Simulation summary

TiVI₆ (space group P3̄1m) by rVV10 (remark: not the ground state) -> ΔH_f -1.03 eV atom⁻¹